DFT results

When HgGe(PO4)2 (C2/m) is calculated with r2SCAN shifted to the HSE06 gap, the refractive index along the b axis at 589 nm is 1.68, the RI at 589 nm (24° from the c axis) is 1.72 and the n (λ = 589 nm, E at 31° to a) is 1.78.